DFT results

## sapphire (Al2O3), complex formed by a Zn atom occupying an Al lattice site and a Si atom occupying an Al lattice site, charge +1, spin 1/2, about C1 symmetry, nucleus: O with 3 Al at 1.87 to 1.95 Å and 1 Zn at 1.92 Å, 3.91 Å from the atom with the most spin
HSE results
¹⁷O principal hyperfine coupling constant (smallest in magnitude): 6.18 MHz
principal component of A(¹⁷O) with the second-largest magnitude: 6.24 MHz
oxygen-17 hyperfine interaction tensor eigenvalue farthest from zero: -83.6 MHz
core contribution to the ¹⁷O Fermi contact term: 25.0 MHz

## 4H-CSi, complex formed by a P atom occupying a Si lattice site and a Cl atom occupying a C lattice site, 4H polytype, charge +1, spin 1/2, on the hexagonal site of C and the hexagonal site of Si, about Cs symmetry, nucleus: C with 4 Si at 1.88 to 1.90 Å, 4.4 Å from the atom with the most spin
HSE results
A(¹³C) principal value (smallest in magnitude): 22.1 MHz
intermediate-magnitude principal value of the ¹³C hyperfine tensor: 22.2 MHz
¹³C hyperfine principal value Azz (largest in magnitude): 26.5 MHz
core contribution to A_iso(¹³C): -0.96 MHz

## hydroxylated anatase TiO2(001) surface with a terminal OH density of 4.7 nm⁻², reaction O-H* + TiI4 → O-TiI3* + HI (first ligand exchange), surface supercell of 1.28 nm²
transition-state theory on HSE06-D3(BJ)//r2SCAN+rVV10 results
remark: r2SCAN+rVV10 missed its lab check on barriers; a lower path may exist; the products lie above the transition state; the saddle may be that of another motion
base-10 logarithm of the rate constant (s⁻¹) at 100 °C, with an intermediate as the initial state: -2.2
base-10 logarithm of the rate constant (s⁻¹) at 200 °C, with an intermediate as the initial state: 1.1
base-10 logarithm of the rate constant (s⁻¹) at 300 °C, with an intermediate as the initial state: 3.3
base-10 logarithm of the rate constant (s⁻¹) at 400 °C, with an intermediate as the initial state: 4.8

## zinc-blende Si0.5Ge0.5 (space group No. 216), Co atom occupying a Si lattice site, ordered alloy, q = 0, S = 1/2, approximately C_3v symmetry
DD-PBE0 on HSE06 geometries results
remark: may be spin-contaminated
spin population summed over all Co atoms: 1.43 electrons
spin population summed over all Ge atoms: -0.30 electrons
spin population summed over all Si atoms: -0.13 electrons

## the aqueous reaction HCl + Sn(OH)3(NHSnF3) → SnF3Cl + Sn(OH)3(NH2), undissociated molecules at 1 mol/L in pure water, no explicit solvent
PBE0-D3(BJ)/SMD//B3LYP-D4 results
remark: checked against only a few measurements
ΔG_rxn at 25 °C: -49.8 kJ/mol

## α-cristobalite SiO2(101) with a single-silanol density of 4.9 nm⁻², band of the antisymmetric Ru-C stretch of C bonded to O and Ru (one mode per cell) at the reacting site after the step O-Ru(C5H5)(CO)2* + H2O → O-Ru(OH)(CO)2* + CpH (earlier: RuCpEt(CO)2 binds at O-H and loses Et as C2H6), simulation cell of 1.6 nm²
r2SCAN+rVV10 results
remark: such values missed their lab check in r2SCAN+rVV10; the product may have lower forms; less sure, as it couples to atoms that were held
vibrational frequency in the harmonic approximation: 537 1/cm
harmonic band position after H → D exchange: 535 1/cm

## second transition state of water attack on the SiGe model cluster Si(GeH3)3-OH in aqueous solution (Si–O cleavage pathway), 3 further explicit waters, in pure water, associative path; at this point: Si-O breaks and H transfer
B3LYP-D4/C-PCM results
Si–O_LG distance (LG: leaving group): 1.847 Å
imaginary frequency (absolute value): 80 1/cm

## zinc-blende TeZn, Sb atom occupying a Zn lattice site, +1 charge state, 1 × 10²⁰ defects per cm³, excluding phonon scattering by free carriers
HSE06 (partly with r2SCAN force constants) + T-matrix and Boltzmann transport results
remark: the same calculation in r2SCAN missed its lab check on dopants that give free carriers; the defect's scattering is probably a little low; from a small supercell, whose images affect the defect strongly
κ_lat at 300 K with the defect modeled as a pure force-constant perturbation: 7.19 W m-1 K-1

## amorphous InGaZnO4 quenched at 3 K/ps, O atom (bonded to 1 In, 1 Ga and 1 Zn at 1.81 to 2.03 Å), defect-free, melt-quenched sample 6
r²SCAN results
remark: such values missed their lab check; a learned potential made the glass
¹⁷O quadrupole coupling C_Q (eQV_zz/h): 4.89 MHz
ηQ: 0.61

## B4 OZn, S atom occupying an O lattice site, charge +1, spin 1/2, about C1 symmetry, nucleus: O with 4 Zn at 1.94 to 2.00 Å, 3.27 Å from the atom with the most spin, mean of 2 alike
DD-PBE0 on HSE06 geometries results
remark: this charge is never the stable one; not fully relaxed; probably depends on the cell's size; sensitive to the k-mesh
¹⁷O A_iso: -7.66 MHz
¹⁷O anisotropic hfi parameter (A∥ − a)/2: -13.7 MHz
CQ(¹⁷O): -1.06 MHz
Voronoi atomic spin population ρ: 0.080 electrons

## a-InGaO (In:Ga = 1:2), O atom (bonded to 3 Ga; 3.65 Å from the defect) at interstitial H (charge -1; as a hydroxyl; nearest metals Ga at 2.5 Å, Ga at 2.6 Å, In at 2.7 Å, In at 3.2 Å and Ga at 3.2 Å)
LAK on r2SCAN geometries results
remark: such values missed their lab check; a learned potential made the glass; metals trap two of the electrons, and in HSE06 such forms are almost never as stable as charge +1
¹⁷O quadrupole coupling C_Q (eQV_zz/h): 4.52 MHz

## zinc-blende GaP (space group No. 216), complex formed by a Si atom occupying a Ga lattice site and a Mg atom occupying a Ga lattice site, charge 0, Cs symmetry, local vibrational mode: the 3rd highest of 4 found about its light atoms
PBEsol at r2SCAN's lattice results
ω_harm (64-site cell, 1 k-point): 442 1/cm